Compound & System & Functional & Remark & Defect density required to reduce the lattice thermal conductivity by 10% at 300 K [cm⁻³] & Defect density required to reduce the lattice thermal conductivity by 50% at 300 K [cm⁻³] \\
\hline
zinc blende silicon carbide & Ni on the C site (NiC), q = +2, Ni displaced from the lattice site on relaxation, similar to a vacancy–interstitial complex, without phonon–carrier scattering & r2SCAN + T-matrix and Boltzmann transport & this method missed its lab check on dopants that give free carriers; the defect's scattering is probably a little low; may not be converged in the phonon mesh & 2e+18 & 3.7e+19 \\